HSE06 gives orthorhombic Cu₂KSe₄Ta in Ama2 a calculated minimum vertical gap between the valence and conduction bands of 2.57 eV and a calculated SOC-corrected band gap of 2.53 eV.
PBE0 predicts that hexagonal Cl₃O₆Sm₃W in P6₃/m (remark: 4f levels left out) has a calculated minimum vertical gap between the valence and conduction bands of 5.17 eV and a calculated SOC-corrected band gap of 5.13 eV.
HSE06 predicts that monoclinic Mg₄O₉Ta₂ in P2₁/c has a calculated minimum vertical gap between the valence and conduction bands of 5.72 eV, a calculated SOC-corrected band gap of 5.69 eV, a D_calc of 6.35 g/cc and a signed distance to the hull of all other phases (positive above) of 75 meV/atom.
HSE06 gives tetragonal KNaO₅SmTa in P4/nmm (remark: 4f levels left out) a calculated minimum vertical gap between the valence and conduction bands of 5.08 eV.